{"formula": "KNa2Au3SbP", "sg": "R3m", "xc": "GGA-PBEsol", "transverse wave speed cT in a polycrystalline solid [km/s]": 1.407, "elastic-constant Debye temperature TD [K]": 161.7}
{"formula": "Y3CoZn2", "sg": "P4/mmm", "xc": "r2SCAN meta-GGA", "transverse wave speed cT in a polycrystalline solid [km/s]": 2.584, "elastic-constant Debye temperature TD [K]": 306.9}
{"formula": "orthorhombic LuNbO₄", "sg": "Cmc2₁", "xc": "GGA-PBEsol", "transverse wave speed cT in a polycrystalline solid [km/s]": 2.920, "elastic-constant Debye temperature TD [K]": 411.4}
{"formula": "Hf4Sb3AsBi4", "sg": "I4mm", "xc": "PET-OMat-S (machine-learned potential)", "transverse wave speed cT in a polycrystalline solid [km/s]": 1.631, "elastic-constant Debye temperature TD [K]": 184.5}
{"formula": "monoclinic O₂S₃Sc₂Sr₂", "sg": "C2/m", "xc": "GGA-PBEsol", "transverse wave speed cT in a polycrystalline solid [km/s]": 2.999, "elastic-constant Debye temperature TD [K]": 370.6}
{"formula": "monoclinic AlIn₂N₄Sc", "sg": "C2/m", "xc": "GGA-PBEsol", "transverse wave speed cT in a polycrystalline solid [km/s]": 4.222, "elastic-constant Debye temperature TD [K]": 624.4}
{"formula": "orthorhombic As₄FeIr₃Rb₂", "sg": "C222", "xc": "PET-OMat-S (machine-learned potential)", "transverse wave speed cT in a polycrystalline solid [km/s]": 1.944, "elastic-constant Debye temperature TD [K]": 227.1}
{"formula": "Sr2EuAl", "sg": "P4mm", "xc": "HSE06 hybrid DFT", "transverse wave speed cT in a polycrystalline solid [km/s]": 1.926, "elastic-constant Debye temperature TD [K]": 182.3}
{"formula": "orthorhombic CoNb₄RuTa₄", "sg": "Cmmm", "xc": "PET-OMat-S (machine-learned potential)", "transverse wave speed cT in a polycrystalline solid [km/s]": 2.062, "elastic-constant Debye temperature TD [K]": 269.3}
{"formula": "triclinic CdHg₅S₂Se₄", "sg": "P1", "xc": "Stillinger-Weber (force field)", "transverse wave speed cT in a polycrystalline solid [km/s]": 1.713, "elastic-constant Debye temperature TD [K]": 190.4}
{"formula": "monoclinic Pb₂SSeTe₂Zn₂", "sg": "Pm", "xc": "GGA-PBEsol", "transverse wave speed cT in a polycrystalline solid [km/s]": 1.675, "elastic-constant Debye temperature TD [K]": 184.0}
{"formula": "Sr2Mn2OSe2F2", "sg": "I4/mmm", "xc": "GGA-PBEsol", "transverse wave speed cT in a polycrystalline solid [km/s]": 2.614, "elastic-constant Debye temperature TD [K]": 335.5}
{"formula": "YAl2GaN4", "sg": "Pm", "xc": "GGA-PBEsol", "transverse wave speed cT in a polycrystalline solid [km/s]": 3.770, "elastic-constant Debye temperature TD [K]": 543.8}
{"formula": "monoclinic KNa₂OPS₃", "sg": "Cm", "xc": "GGA-PBEsol", "transverse wave speed cT in a polycrystalline solid [km/s]": 2.307, "elastic-constant Debye temperature TD [K]": 274.9}
{"formula": "Rb2GeClBr3", "sg": "Immm", "xc": "GGA-PBEsol", "transverse wave speed cT in a polycrystalline solid [km/s]": 1.527, "elastic-constant Debye temperature TD [K]": 156.9}
{"formula": "monoclinic AcBiRb₂S₄", "sg": "P2/m", "xc": "GGA-PBEsol", "transverse wave speed cT in a polycrystalline solid [km/s]": 2.061, "elastic-constant Debye temperature TD [K]": 219.8}
{"formula": "triclinic AlCdNaSSe₃Zn", "sg": "P1", "xc": "GGA-PBEsol", "transverse wave speed cT in a polycrystalline solid [km/s]": 1.912, "elastic-constant Debye temperature TD [K]": 220.0}
{"formula": "monoclinic CdGeO₄SnZn", "sg": "Pm", "xc": "DFT-LDA", "transverse wave speed cT in a polycrystalline solid [km/s]": 2.321, "elastic-constant Debye temperature TD [K]": 322.7}
{"formula": "Cs4Sr4P2BiAs", "sg": "I4mm", "xc": "GGA-PBEsol", "transverse wave speed cT in a polycrystalline solid [km/s]": 1.365, "elastic-constant Debye temperature TD [K]": 132.1}
{"formula": "orthorhombic GaPtRh₂", "sg": "Cmmm", "xc": "GGA-PBEsol", "transverse wave speed cT in a polycrystalline solid [km/s]": 2.818, "elastic-constant Debye temperature TD [K]": 389.5}
{"formula": "monoclinic HfMg₃Zr₅", "sg": "Cm", "xc": "PET-OMAD-S (machine-learned potential)", "transverse wave speed cT in a polycrystalline solid [km/s]": 2.064, "elastic-constant Debye temperature TD [K]": 244.2}
{"formula": "ZnGa2STeSe2", "sg": "P1", "xc": "PET-OMat-S (machine-learned potential)", "transverse wave speed cT in a polycrystalline solid [km/s]": 2.203, "elastic-constant Debye temperature TD [K]": 245.6}
{"formula": "orthorhombic LaMg₂Pd₂Si₄Y", "sg": "C222", "xc": "PET-OMAD-S (machine-learned potential)", "transverse wave speed cT in a polycrystalline solid [km/s]": 3.176, "elastic-constant Debye temperature TD [K]": 399.9}
{"formula": "orthorhombic AlB₂N₃", "sg": "Imm2", "xc": "r2SCAN meta-GGA", "transverse wave speed cT in a polycrystalline solid [km/s]": 8.139, "elastic-constant Debye temperature TD [K]": 1382}
{"formula": "ZnIrF6", "sg": "R-3", "xc": "GGA-PBEsol", "transverse wave speed cT in a polycrystalline solid [km/s]": 1.934, "elastic-constant Debye temperature TD [K]": 274.1}
{"formula": "orthorhombic Cd₂Mg₂SSe₃", "sg": "Amm2", "xc": "GGA-PBEsol", "transverse wave speed cT in a polycrystalline solid [km/s]": 1.906, "elastic-constant Debye temperature TD [K]": 215.2}
{"formula": "CuCN2", "sg": "P21/c", "xc": "rVV10", "transverse wave speed cT in a polycrystalline solid [km/s]": 2.770, "elastic-constant Debye temperature TD [K]": 421.4}
{"formula": "monoclinic Cd₂K₂Po₂S", "sg": "C2/m", "xc": "GGA-PBEsol", "transverse wave speed cT in a polycrystalline solid [km/s]": 1.120, "elastic-constant Debye temperature TD [K]": 115.5}
{"formula": "monoclinic BeCuF₄", "sg": "P2₁/c", "xc": "GGA-PBEsol", "transverse wave speed cT in a polycrystalline solid [km/s]": 3.150, "elastic-constant Debye temperature TD [K]": 494.5}
{"formula": "NbV3Fe4Sb4", "sg": "P-43m", "xc": "GGA-PBEsol", "transverse wave speed cT in a polycrystalline solid [km/s]": 2.824, "elastic-constant Debye temperature TD [K]": 374.5}
{"formula": "tetragonal Ag₄K₃RbSe₄", "sg": "I4mm", "xc": "PET-MAD-S 1.6 (machine-learned potential)", "transverse wave speed cT in a polycrystalline solid [km/s]": 1.688, "elastic-constant Debye temperature TD [K]": 187.4}
{"formula": "triclinic Cd₂Mg₃S₂Se₄Zn", "sg": "P1", "xc": "PET-MAD-S 1.6+D3(BJ) (machine-learned potential)", "transverse wave speed cT in a polycrystalline solid [km/s]": 2.139, "elastic-constant Debye temperature TD [K]": 245.4}